## hydrogen interstitial (H_i) in low-density amorphous InGaZnO₄, density 5.53 g/cc
HSE06 (relaxed in HSE06) + transition-state theory with r²SCAN prefactors results
remark: a learned potential made the glass; the activation energy is too high, to judge by measurements
standard deviation over samples of the activation energy of the defect's diffusivity at charge +1, 100 to 400 °C: 0.11 eV

## tungsten silicide (WSi₂), [11̄1]-oriented step edge on the (110) face, C11b structure, unreconstructed, one layer high, from the vicinal (2 1 -1) surface with terraces 5.9 Å wide, lowest-energy edge termination in PBEsol at midway chemical potentials, whose least coordinated atom is Si with 5 neighbours, stoichiometric
LDA on rescaled PBEsol geometries results
remark: the same calculation in r2SCAN+rVV10 missed its lab check
step energy per repeat unit along the edge: 452 meV
step formation energy β per unit length: 100.4 meV/Å

## gaseous ZrCl3(SMe2), name: trichloro(dimethyl sulfide)zirconium
ωB97M-V//ωB97X-D3(BJ) results
remark: not checked against measurements; a ground state's spin is unsure
EA_ad: 0.95 eV

## pristine (100) surface of TiN, reaction SiH3(nBu) → C4H11Si* + H* (by C-H scission, with the H going to the surface's N; SiH3(nBu) = butylsilane), 1.16 nm² cell, gas at 10 Pa
transition-state theory on r²SCAN+rVV10 results
remark: this method missed its lab check on sticking probabilities; the product can fall back, so it assumes a further step that takes 1 s; with estimated vibrations
log10 of the net rate per site in s⁻¹ at 150 °C, for this reaction in the absence of competing ones: -10.3
log10 of the net rate per site in s⁻¹ at 250 °C, for this reaction in the absence of competing ones: -11.0
log10 of the net rate per site in s⁻¹ at 350 °C, for this reaction in the absence of competing ones: -11.5
log10 of the net rate per site in s⁻¹ at 450 °C, for this reaction in the absence of competing ones: -11.8

## 4H-carborundum, carbon on the silicon site (C_{Si}), 4H polytype, charge 0, C3v symmetry, local vibrational mode: the highest of 3, mostly of atoms other than the defect's C, in a phonon gap
PBEsol at r²SCAN's lattice results
remark: its lab check passed, but had no case like this
ν_harm: 722 1/cm

## polar orthorhombic (Pca21) HfO2 with Y on 6.25% of the cation sites and compensating vacancies on 1.56% of the O sites, (001) film at -1% biaxial strain, one quasi-random Hf30Y2O63 cell
r²SCAN+rVV10 results
remark: not checked against measurements
mean static dielectric constant at fixed strain: 20.3
static relative permittivity ε_r along the film normal at constant strain: 21.6
mean electronic dielectric constant: 4.67
static dielectric constant for E ∥ a (long axis), clamped cell: 18.0
clamped static relative permittivity along b: 21.2
ε_cc(0) at fixed strain, c being the polar axis: 21.6

## HfO2 (Pca21), K on Hf's site
r²SCAN with HSE06 band edges + a polaron self-interaction correction results
remark: a charge may not be stable; such peaks were too low in GaN
luminescence band maximum for radiative capture of an electron by the defect with charge -2: 2.85 eV

## isolated neutral Si–Rb diatomic system, lowest electronic state found, relative to the separate atoms
scalar-relativistic LDA results
remark: not checked against measurements
interaction energy ΔE_int at 1.1 Å: 75.02 eV
interaction energy ΔE_int at 1.2 Å: 50.77 eV
interaction energy ΔE_int at 1.3 Å: 34.19 eV
interaction energy ΔE_int at 1.4 Å: 23.02 eV
interaction energy ΔE_int at 1.5 Å: 15.53 eV
interaction energy ΔE_int at 1.6 Å: 10.50 eV

## isolated neutral Ar–Ni diatomic system, lowest electronic state found, head-on collision, by centre-of-mass energy
scalar-relativistic Hartree-Fock results
remark: not checked against measurements
distance of closest approach at 1000 eV: 0.4951 Å
distance of closest approach at 3000 eV: 0.330 Å

## hafnium mononitride (HfN) (Fm3̄m, #225), in shear on (001) along [110], other stresses relaxed
PBEsol results
remark: the same calculation in r2SCAN missed its lab check
theoretical strength in shear τ_th (first local maximum of the Cauchy stress): 31.1 GPa

## amorphous SiO2 with 4.1 OH per nm², reaction O-H* + HfCp(OMe)3 → O-Hf(C5H5)(OMe)2* + MeOH (HfCp(OMe)3 = (cyclopentadienyl)trimethoxohafnium) at a full inhibitor layer of acetic acid (bound by AcOH + OH* → C2H3O2* + H2O; 3.4 per nm²), 1.45 nm² cell
r²SCAN+rVV10 results
remark: not checked against measurements; one patch of a glass that a learned potential made; the slab has a lower form
ΔE_TS (vs. separated reactants): -0.42 eV
activation barrier from the adsorbed state: 0.45 eV
change in transition-state energy due to the inhibitor (inhibited − uninhibited, most favorable site on each): 0.72 eV
reaction energy with the products still adsorbed, referenced to the separated reactants: -0.64 eV
ΔE_r for non-interacting reactants going to non-interacting products: -0.27 eV

## V_Ga–3H near the a-HfO₂/a-InGa₃Zn₂O₈ interface, 3.0 Å into the amorphous InGa3Zn2O8 from interface 1
r²SCAN results
remark: one site in one model; the defect moves or rebonds away from this site; includes a wider rearrangement of the stack; not checked against measurements
E_bind (>0 if bound) with respect to 3 separate H_i at 4.9 Å inside a-InGa₃Zn₂O₈, E_F at the a-InGa₃Zn₂O₈ valence-band maximum: -0.43 eV

## the gas-phase ligand exchange MoO2Br2 + BCl3 → MoO2BrCl + BBrCl2
r²SCAN-D4//ωB97X-D3(BJ) results
remark: not checked against measurements
298 K enthalpy of the transition structure for elementary step 1 of 2 on the singlet PES relative to infinitely separated reactants: 40.9 kJ/mol

## aqueous-phase Si–N bond cleavage by H2O in the silicon nitride model cluster Si(OH)₃-NH₂, 1 further explicit water, in pure water, associative path
DLPNO-CCSD(T)/CBS//B3LYP-D4 plus ωB97M-V/SMD solvation results
remark: this method missed its lab check
reactant-complex free energy at 25 °C, referenced to the free reactants: 16.1 kJ/mol
G_rel of the 1st TS (Si–O formation with 2-fold H transfer, 25 °C, separated reactants as reference): 76.0 kJ/mol
G(adduct intermediate) − G(separated reactants) at 25 °C: -5.8 kJ/mol
ΔG‡(TS2) with respect to the separated reactants for Si–N bond scission at 25 °C: 4.1 kJ/mol
Gibbs free energy change from the separated reactants to the product complex at 25 °C: -34.0 kJ/mol

## gaseous Hf(SH)2, name: bis(sulfanyl)hafnium
PBE0-D3(BJ)//ωB97X-D3(BJ) results
triplet energy relative to the singlet (without ZPE): 0.28 eV

## (0001)-oriented β-Si₃N₄ with 6.0 NH₂ and 6.0 NH surface species per nm², band of the symmetric N-H stretch of NH2 bonded to Hf and Si (one mode per cell) at the reacting site after the step N-H* + Hf(NEtMe)4 → N-Hf(NEtMe)3* + HNEtMe, 1.5 nm² cell
r²SCAN+rVV10 results
remark: the product may have lower forms
average bond length for the stretching mode: 1.017 Å
axial component of the bond's Cartesian interatomic force constant: 39.8 eV/Å²